First-principles data

crystal, space group, system, theory, result
InBP2, "R3m, no. 160", -, LDA, density of states within about 0.4 eV of the Fermi energy 0.113 states/eV per atom
ZrTiN2, P4/mmm, "neutral Ti-on-Zr antisite, 32-atom cell", r2SCAN, density of states within about 0.4 eV of the Fermi energy 0.420 states/eV per atom
Hf2ZrMoSe4Te4, -, ultrathin sheet, PBEsol, density of states within about 0.4 eV of the Fermi energy 0.467 states/eV per atom; spin polarisation in the vicinity of the Fermi level 9.59 %; ΔE_mix vs. isostructural 2D HfZrSe2Te2 and 2D HfMoSe2Te2 14.16 meV atom⁻¹
RuCo3GeSi3, "R3, no. 146", "Fe_Ru, sublattice concentration 1/4", PBE, density of states within about 0.4 eV of the Fermi energy 0.539 states/eV per atom; spin polarisation in the vicinity of the Fermi level -28.33 %; total spin magnetic moment of the cell 3.946 Bohr magnetons; largest single-site spin moment (m_max) 0.683 Bohr magnetons
GaAl7, "Cmmm, no. 65", "Zn_Ga, sublattice concentration 1/4", PBEsol, density of states within about 0.4 eV of the Fermi energy 0.400 states/eV per atom
WMoN2, "Imm2, no. 44", -, PBE, density of states within about 0.4 eV of the Fermi energy 0.550 states/eV per atom
GeSc2Se2Te2, R3m, "Cl substituting for Se (3-fold site), 1 in 8", rVV10, density of states within about 0.4 eV of the Fermi energy 0.310 states/eV per atom
ZrCo6Ge6, "P-31m, no. 162", "Pb_Ge (site 3 of 3), sublattice concentration 1/18", r2SCAN, density of states within about 0.4 eV of the Fermi energy 0.600 states/eV per atom